Simulation summary

compound & system & method & remark & result \\
\hline
bare amorphous InGaZnO4 & surface Ga atom (bonded to 4 O, and to O of the adsorbate; 1.6 Å below the adsorbate-free surface's top heavy atom) beside reacted H2O (split into OH (on Ga and In) and H (on O)), coverage 0.86 per nm² & PBEsol ΔSCF on r2SCAN+rVV10 geometries & its lab check passed, but had no case like this; one small patch, and a learned potential made the glass; other products may be lower & Ga 2p3/2 core-level shift with respect to the substrate line 0.99 eV \\
Ru(C2H5)Cp adsorbed on Ru(10-15) & - & rev-vdW-DF2 & this method missed its lab check & formation energy relative to Ru(s), CH$_{4}$(g) and H$_{2}$(g) 4.54 eV \\
Si-Si bond oxidation in an aqueous medium with ClO⁻ as the oxidant (silicon represented by a Si(SiH$_{3}$)F$_{2}$-SiH$_{3}$ cluster) & explicit solvation by 3 extra waters, 1 molar etchant, oxidation in more than one elementary step & PBE0-D3(BJ)/SMD//B3LYP-D4 & this method missed its lab check & free energy of the pre-reaction complex with respect to the isolated reactants at 25 °C 39.0 kJ/mol; Gibbs free energy change for forming the intermediate adduct from the separated reactants at 25 °C -8.1 kJ/mol; Gibbs energy of the second transition state relative to the separated reactants (Si-O forms, Si-Si breaks and O-Cl breaks, 25 °C) 5.4 kJ/mol; Gibbs free energy change from the separated reactants to the product complex at 25 °C -480.0 kJ/mol \\
GaN & substitutional Ge on the N site, total magnetization (μB): 2 for q = +1, 1 for q = 0 & DD-r2SCAN & such barriers missed their lab check, and real ones can be far lower & Marcus barrier for electron capture in charge state +1 1.17 eV; activation barrier for capture of a hole at charge 0, Marcus model 0.44 eV \\
Si-terminated C54-TiSi$_{2}$(111) surface with one Si atom at 4.4 Å depth replaced by Ti & a < b < c setting & rev-vdW-DF2 & this method missed its lab check on pure metals; the clean surface is partly reconstructed & formation energy of substitutional Ti on the Si site (referenced to the elemental solids) 0.78 eV \\
non-crystalline HfO$_{2}$ with 6.7 surface OH groups per square nanometer & reaction HfCpCl3 → Hf(C5H5)Cl2* + Cl* (HfCpCl3 = trichloro(cyclopentadienyl)hafnium), cell footprint 1.19 nm² & ωB97M-V//r2SCAN+rVV10 & r2SCAN+rVV10 missed its lab check on barriers; one patch of a glass that a learned potential made & surface reaction barrier starting from the adsorbed state 0.72 eV; E$_{TS}$ − E(separated reactants) -1.85 eV \\
a-Si$_{2}$N$_{2}$O (NH$_{2}$: 1.7 nm⁻², OH: 3.4 nm⁻², NH: 3.4 nm⁻²) & reaction N-H* + SiCl4 → N-SiCl3* + HCl, cell footprint 1.18 nm² & rev-vdW-DF2//r2SCAN+rVV10 & not checked against measurements; its edge-sharing tetrahedra may be unusually reactive; one patch of a glass that a learned potential made; the slab has a lower form & ΔE$_{rxn}$ (separated reactants → separated products) -0.04 eV \\
BCl$_{3}$/Si(100)-p(2×2), clean surface with buckled dimers & coverage 0.85 per nm², reacted: split into BCl2 (on Si) and Cl (on Si), 1 B-Cl bond opened & HSE06-D3//r2SCAN+rVV10 & the same calculation in r2SCAN+rVV10 missed its lab check; other products may be lower & reactive adsorption energy E$_{ads}$ vs. gas-phase adsorbate (more negative = stronger binding) -2.45 eV \\